Calculations on an O vacancy holding one H (charge 0; with one electron trapped on metals) in a-InGaZnO₄ (low density, 5.24 g/cc) with DFT (r2SCAN) (remark: not checked against measurements; a learned potential made the glass; such forms are almost never the stable ones; some sites may ionize in a larger cell; some sites aren't minima in HSE06) yield a standard deviation of the full EPR spectrum due to In, Ga and H hyperfine coupling, averaged over 14 sites of 325.6 mT, an rms width of the whole ESR spectrum from In, Ga and H hyperfine splittings (smallest of 14 sites) of 49.7 mT, an rms width of the whole ESR spectrum from In, Ga and H hyperfine splittings (largest of 14 sites) of 701.5 mT and a SD (1σ) of the rms width of the whole EPR hyperfine pattern (In, Ga and H nuclei, 14 sites) of 240.8 mT.